Computed values

alpha-Al₂O₃ in R3̄c, No. 167, interstitial N atom (Nᵢ), net spin 2 μB at charge +1 and 1 μB at charge 0 by DFT-HSE06 (remark: the same atoms are lower as another defect) → generalised configuration coordinate offset ΔQ between the +1 and 0 charge states 2.97 amu^½ Å, largest atomic displacement between the +1 and 0 charge states 0.45 Å
beta-Si3N4 in P63/m, B on Si's site next to C on Si's site, net spin 1 μB at charge -2 and 0 μB at charge -3 by DD-r2SCAN (remark: the pair isn't bound at some charges) → generalised configuration coordinate offset ΔQ between the -2 and -3 charge states 3.53 amu^½ Å, largest atomic displacement between the -2 and -3 charge states 0.76 Å
near-interfacial V_O in an amorphous La₂O₃/HfO₂ bilayer, both layers amorphous, 3.5 Å into the amorphous La2O3 from interface 1, at a site bonded to 4 La by DFT-HSE06 (remark: one site in one model; the glass itself may hold the carrier; the defect moves or rebonds away from this site; includes a wider rearrangement of the stack; not converged with the cell's size; a lower structure may be missing; this method missed its lab check; includes rebonding) → mass-weighted structural difference between the equilibrium geometries in charge states +2 and 0 17.2 amu^½ Å
ordered Hf₀.₅Zr₀.₅O₂ in Pc, No. 7, W-H pair (W_Hf–Hᵢ), net spin 2 μB at charge -1 and 1 μB at charge -2, in a metastable form at charge -2 by DFT-r2SCAN → generalised configuration coordinate offset ΔQ between the -1 and -2 charge states 4.92 amu^½ Å, largest atomic displacement between the -1 and -2 charge states 0.23 Å
O vacancy near an interface of the HfO₂/SiO₂/Si(001) stack, 2.3 Å into the amorphous SiO2 from interface 3, the second interface of SiO2 with HfO2, at a site bonded to 2 Si by DFT-HSE06 (remark: one site in one model; includes a wider rearrangement of the stack; not converged with the cell's size; this method missed its lab check; includes rebonding) → mass-weighted structural difference between the equilibrium geometries in charge states +2 and 0 31.2 amu^½ Å
HfO₂ in Pca2₁, No. 29, substitutional W impurity at the Hf site (W_Hf), net spin 2 μB at charge 0 and 3 μB at charge -1 by DD-r2SCAN → generalised configuration coordinate offset ΔQ between the 0 and -1 charge states 4.32 amu^½ Å, largest atomic displacement between the 0 and -1 charge states 0.30 Å
gallium on the silicon site near the interface of a-SiO₂ on a-InGaZnO₄, 1.3 Å into the amorphous SiO2 from interface 1, at a site bonded to 4 O by DFT-HSE06 (remark: one site in one model; involves a charge at which the stack's own anions bond to each other; this method missed its lab check; includes rebonding) → mass-weighted structural difference between the equilibrium geometries in charge states +1 and -1 17.3 amu^½ Å
monoclinic ZrO₂, substitutional Zn impurity at the Zr site (Zn_Zr), net spin 2 μB at charge +2 and 1 μB at charge +1 by DD-r2SCAN (remark: the same atoms are lower as another defect; one charge is never the lowest (negative U)) → generalised configuration coordinate offset ΔQ between the +2 and +1 charge states 3.53 amu^½ Å, largest atomic displacement between the +2 and +1 charge states 0.34 Å
wurtzite GaN in P63mc, Li on Ga's site next to Sc on Ga's site, net spin 2 μB at charge 0 and 1 μB at charge -1 by HISS (remark: the spin is unsure) → generalised configuration coordinate offset ΔQ between the 0 and -1 charge states 1.90 amu^½ Å, largest atomic displacement between the 0 and -1 charge states 0.19 Å
an N vacancy near the interface of SiO2 on Si3N4 (model 2), 6.3 Å into the amorphous Si3N4 from interface 2, at a site bonded to 3 Si by DFT-HSE06 (remark: one site in one model; the glass itself may hold the carrier; the defect moves or rebonds away from this site; not converged with the cell's size; this method missed its lab check; includes rebonding) → mass-weighted structural difference between the equilibrium geometries in charge states -1 and -3 7.9 amu^½ Å
BN in F-43m, vacancy of B, net spin 1 μB at charge -2 and 0 μB at charge -3 by DD-r2SCAN → generalised configuration coordinate offset ΔQ between the -2 and -3 charge states 0.54 amu^½ Å, largest atomic displacement between the -2 and -3 charge states 0.07 Å
InGaZnO₄ in P2/m, No. 10, F-F pair (Fᵢ–Fᵢ), with its cations ordered, net spin 0 μB at charge 0 and 1 μB at charge -1, in a metastable form at charge 0 by DFT-r2SCAN (remark: it has rearranged away from the named sites; one charge is never the lowest (negative U)) → generalised configuration coordinate offset ΔQ between the 0 and -1 charge states 10.99 amu^½ Å, largest atomic displacement between the 0 and -1 charge states 1.69 Å